Task: estimate the OFR2 result for Sn₂Ca₃GeTe₆ (#1) (remark: doubtful: it includes the strain energy of another functional's geometry).
Answer: mixing energy relative to CaGeTe₂ and CaSnTe₂ in the Pm structure 1.405 meV atom⁻¹